DFT results

Bi2RuTiO6 (space group C2/m) by AM05 → density of states within about 0.2 eV of the Fermi level 0.353 states/eV per atom
ZnMg<sub>4</sub>Te<sub>5</sub> (space group R-3m, #166) by OFR2 → density of states within about 0.2 eV of the Fermi level 0.129 states/eV per atom
Nb<sub>5</sub>Ta<sub>4</sub> (space group I4/mmm, #139) by HSE06 hybrid DFT → density of states within about 0.2 eV of the Fermi level 1.125 states/eV per atom
HgAgF<sub>5</sub> (space group C2/m, #12), in the unit cell of CuHgF<sub>5</sub> by optB86b-vdW → density of states within about 0.2 eV of the Fermi level 0.515 states/eV per atom
PdNb<sub>2</sub> (space group Fmmm, #69) by rVV10 → density of states within about 0.2 eV of the Fermi level 0.769 states/eV per atom, mean Fermi velocity 4.623 10⁵ m/s
MnNi2Al4 (space group R-3m) by r2SCAN+rVV10 → density of states within about 0.2 eV of the Fermi level 0.391 states/eV per atom, spin polarisation near the Fermi level -13.94 %, largest spin moment on one atom 3.273 μB
Cu<sub>5</sub>Ni<sub>2</sub>Al (space group C2/m, #12), P = 20 GPa by DFT (PBEsol) → density of states within about 0.2 eV of the Fermi level 0.366 states/eV per atom
CoRuLaSi<sub>2</sub> (space group I-4m2, #119) by TPSS → density of states within about 0.2 eV of the Fermi level 0.531 states/eV per atom
RhSr<sub>2</sub>CdO<sub>5</sub> (space group Immm, #71) by vdW-DF2 → density of states within about 0.2 eV of the Fermi level 0.417 states/eV per atom
IrFeCaGe<sub>2</sub> (space group I-4m2, #119) by DFT (PBEsol) → density of states within about 0.2 eV of the Fermi level 0.708 states/eV per atom, spin polarisation near the Fermi level -53.03 %, largest spin moment on one atom 0.896 μB
Hf<sub>2</sub>Ge (space group I4/mcm, #140), ε_[110] = -1.5%, uniaxial by HSE06 hybrid DFT (remark: doubtful) → density of states within about 0.2 eV of the Fermi level 0.355 states/eV per atom
AlRhSr<sub>2</sub> (space group R3m, #160) by MS-PBEl → density of states within about 0.2 eV of the Fermi level 0.716 states/eV per atom, mean Fermi velocity 4.481 10⁵ m/s